Simulation summary

## tetragonal Au$_3$Hf$_2$ [I4/mmm]
HISS results
calculated bandgap energy: 0.0 eV

## Ca2MgSe3 [Immm], (100) surface, 6.1 Å film
DFT (LDA) results
E$_{vac}$ − E$_{CBM}$: 4.1 eV

## trigonal NiCo$_2$TaSi$_5$ [P3m1]
DFT-PBEsol results
formation enthalpy: -0.5 eV per atom

## Zr4I4BrCl3 [P1]
HSE06+D3(BJ) results
directionally averaged hole effective mass (harmonic mean): 0.990 m₀
ZrICl–ZrIBr mixing energy (Cm endmembers as reference): 0.928 meV/atom

## In7Sn5 [Pmm2], Al substituting for Sn (next to 6 In and 6 Sn), 20% Al
DFT (r2SCAN) results
lattice parameter a: 3.377 Å
unit-cell parameter b: 10.78 Å
unit-cell edge length c: 8.524 Å
avg. dopant–NN distance (12 neighbors): 3.225 Å
ΔV/V (per-atom volumes): -3.531 %

## trigonal TaTi$_2$C$_2$N [P-3m1], (10-10)-oriented surface, 8.0-Å-thick slab
DFT (r2SCAN) results
average nearest-neighbor distance ⟨d$_{NN}$⟩: 2.039 Å
slab thickness between the outermost nuclei: 6.878 Å
minimum distance between any two atoms: 1.966 Å

## cubic PtRhGe [F-43m], (110)-oriented surface, 10.1-Å-thick slab
MS-PBEl results
work function: 4.8 eV

## rhombohedral Pd$_6$La$_2$P [R-3m], (0001)-oriented surface, 11.3-Å-thick slab
optB88-vdW results
work function: 4.4 eV

## MgPd2 [Pnma], (001) surface, 4.1 Å film
MGGAC results
remark: doubtful
electronic density of states near the Fermi level (within about 0.2 eV): 0.545 states/eV per atom

## orthorhombic CuAg$_5$Sc$_6$ [Immm], neutral scandium vacancy (V$_{\mathrm{Sc}}$) (next to 7 Ag, 1 Cu and 6 Sc), 24-atom supercell, referenced to the pure elements
SevenNet-0 (machine-learned potential) results
energy of formation: 1.1 eV

## monoclinic Ga$_2$Sr$_5$ [C2/c]
r2SCAN+SOC results
electronic density of states near the Fermi level (within about 0.4 eV): 0.955 states/eV per atom

## tetragonal Cu$_5$ScY$_4$ [P4/mmm], (110)-oriented surface, 7.2-Å-thick slab
HSE12 results
remark: doubtful
electronic density of states near the Fermi level (within about 0.2 eV): 0.535 states/eV per atom

## trigonal InSbSSe$_2$ [P3m1], sheet, number of layers: 1
DFT (LDA) results
electron band mass: 0.16 m₀

## Pt$_3$Se$_4$Te$_2$, substitutional vanadium on the platinum site (next to 3 Se and 3 Te) in a sheet, 1 in every 9 substituted
DFT (r2SCAN) results
remark: doubtful
E$_{vac}$ − E$_{CBM}$: 4.8 eV

## BaAg2 [P6/mmm], (11-20) surface, 12.0 Å film
mBEEF results
electronic density of states near the Fermi level (within about 0.2 eV): 0.360 states/eV per atom

## trigonal NbTaZr$_2$Te$_8$ [P-3m1], substitutional antimony on the tellurium site (Sb$_{\mathrm{Te}}$) (site 1 of 4), 1 in every 24 substituted
HSE06+D3(BJ) results
electronic density of states near the Fermi level (within about 0.4 eV): 0.390 states/eV per atom

## cubic IrK$_2$RbH$_6$ [Fm-3m], substitutional strontium on the rubidium site (Sr$_{\mathrm{Rb}}$), 1 in every 4 substituted
DFT (r2SCAN) results
calculated maximum bandgap in the neighbourhood of the Fermi energy: 2.679 eV
calculated energy separation between the highest filled and lowest empty states: 0.000 eV

## TaIr2RuSi2 [I4mm]
MACE-MPA-0 (machine-learned potential) results
formation enthalpy: -0.6 eV per atom

## hexagonal In$_2$Pt$_4$LaCa [P-6m2], substitutional iron on the platinum site (Fe$_{\mathrm{Pt}}$) (next to 3 Ca, 3 In, 1 La and 4 Pt), 1 in every 16 substituted
rev-vdW-DF2 results
electronic density of states near the Fermi level (within about 0.4 eV): 0.518 states/eV per atom
degree of spin polarisation around E$_F$: -15.96 %
largest local spin magnetic moment μ$_{spin}$: 2.590 Bohr magnetons

## phi-In$_2$Ag [I4/mcm], substitutional sodium on the silver site (Na$_{\mathrm{Ag}}$), 12.5% Na substitution
DFT (LDA) results
electronic density of states near the Fermi level (within about 0.4 eV): 0.396 states/eV per atom

## tetragonal AlAuTi [I4mm], (110)-oriented surface, 10.4-Å-thick slab
DFT (r2SCAN) results
work function: 4.3 eV

## tetragonal Ga$_2$CuPtCa [I-4m2]
hybrid DFT (HSE06) results
remark: doubtful: it includes the strain energy of another functional's geometry
formation enthalpy: -0.6 eV per atom

## tetragonal V$_4$SiSb$_2$ [I4/mcm], (101)-oriented surface, 8.4-Å-thick slab
DFT (r2SCAN) results
average nearest-neighbor distance ⟨d$_{NN}$⟩: 2.470 Å
slab thickness between the outermost nuclei: 7.469 Å
minimum distance between any two atoms: 2.361 Å

## tetragonal Ga$_5$PAs$_2$Sb$_2$ [I-4m2], neutral antimony vacancy (V$_{\mathrm{Sb}}$), 30-site supercell
DFT (r2SCAN) results
average outward displacement of the defect's nearest neighbors: -0.275 Å
max. displacement of host atoms: 0.631 Å